Computed values

Within r²SCAN+rVV10, the CuGaSiP2S(10-10) surface (P3_1) (remark: may be polar) is found to have a specific surface energy of 1.0 J m⁻².

TlBiTeSe (R3m) (temperature: 300, bands: hse06, carriers: holes, doping: 19) was studied in strained cells' stresses (r²SCAN+rVV10), where its AMSET input longitudinal modulus equals 64 GPa.